First-principles data

Formula	Symmetry	System	Functional	Electron work function [eV]
ScHf2N3	P-3m1	(10-12) surface	r²SCAN	1.93
Co2Si3	P63/mmc	(0001) surface, no spin	r²SCAN	4.82
Pt6AuZn5	Immm	(100) surface	r²SCAN	4.88
La2RuRh4B4	Fmmm	(133) surface	r²SCAN	3.59
ScZr₄N	C2/c	(310) slab	r²SCAN	3.48
Cs₂N₂Cl	C2/m	(111) slab	r2SCAN+rVV10	1.44
MnRhGe₄	I4/mcm	(110) slab	r²SCAN	4.76
Fe₅Al₂B	I4/mcm	(112) slab	r²SCAN	4.41
Hf₅Sn₃B	P6₃/mcm	(112̄0) slab	r²SCAN	4.41
Zr₂TiN₂	C2/m	(201) slab	r²SCAN	2.79
Ta₆Nb₃Te₂S₃	P2₁/m	(001) slab	r2SCAN+rVV10	3.72
NbSi	Cmcm	(112) slab	r²SCAN	4.14
Cu₄AuAl	C2/m	(110) slab	r²SCAN	4.47
AuSe₄S₂Br₂	P1̄	(100) slab	r2SCAN+rVV10	5.35
V₅GaC₂	Immm	(121) slab	r2SCAN+rVV10	4.28
HfPtAu	P4/nmm	(112) surface	r²SCAN	3.81
Sc₃GeTe₂	Fddd	(010) slab	r²SCAN	3.60
CaCuCd₂	Cmcm	(010) slab	r²SCAN	2.91
Zr₅Si₃B	P6₃/mcm	(112̄0) slab	r²SCAN	4.20
Ag₂CuSbTe₄	I4̄2m	(102) slab	r2SCAN+rVV10	5.26
WAl	P4/nmm	(001) slab	r²SCAN	3.66
La3SbO	Pm-3m	(211) surface	r2SCAN+rVV10	2.98
ScVP	Pnma	(210) slab	r²SCAN	3.77
BaSr₂Ag₄	Immm	(107) slab	r²SCAN	2.71
Fe₄Ni₃	P1̄	(221) slab	r²SCAN	4.89
Ti₆TaRh₅	P4/mmm	(112) slab	r²SCAN	3.97
Mg₅Ag₃	I4/mcm	(211) slab	r²SCAN	3.61
Fe₂Co₃Ga	P3̄m1	(112̄0) slab	r²SCAN	4.78
Mg2Pd6P	Immm	(031) surface	r²SCAN	4.47
Cu₃Se₂S	Cmcm	(110) slab	r²SCAN	5.28
SmCuSb₂	P4/nmm	(113) slab	r²SCAN	4.23
SrNi2As2	I4/mmm	(105) surface, no spin	r²SCAN	3.16